Computed values

At the r2SCAN+rVV10 level, a substrate-free Hf0.5Zr0.5O2 film 6 cation layers thick, cut parallel to the (001) plane of the monoclinic P21/c crystal (layer-ordered Hf/Zr, (2×1) surface cell, no adsorbates, 1 Mg on Hf sites with 1 O vacancy per 53 Å² cell, dopants in the first cation layer on the face with the lower pre-doping vacuum level) (remark: not checked against measurements) shows a Mg incorporation energy from rock salt MgO with monoclinic HfO2 formed of -0.077 eV per Mg and a ΔE_vac(doped) − ΔE_vac(undoped), both taken as the originally higher-E_vac face minus the originally lower one of 0.59 eV.